Formula; System; Theory; Remark; ¹⁷O quadrupole coupling C_Q (eQV_zz/h) [MHz]; η (EFG)
am-InGaZnO4; O atom (bonded to 1 In, 1 Ga and 1 Zn at 1.81 to 2.10 Å), quenched structure 3, no defects; r2SCAN meta-GGA; "such values missed their lab check; a learned potential made the glass"; 4.97; 0.76